Computed values

According to HSEsol, a (11-20) film of PtAg3 intermetallic (~8 Å thick ({110} of the parent cubic lattice), outermost Ag replaced by Cu) has a calculated band gap of 0.00 eV.
At the rev-vdW-DF2 level, Hf3TiP4 (hafnium titanium phosphide) (P3m1, #156) shows a calculated band gap of 0.00 eV.
At the HSE06 level, the (010) surface of Y2ZnSn (P21/m) (4.2 Å film) shows a calculated band gap of 0.00 eV.
According to PBEsol, a neutral Si vacancy defect (next to 8 Si, 2 Ti, 1 V and 1 Zr) in ZrTi2VSi8 (zirconium titanium vanadium silicide) (Amm2, #38) (36-atom supercell, elemental reference states) has an energy of formation of 1.02 eV.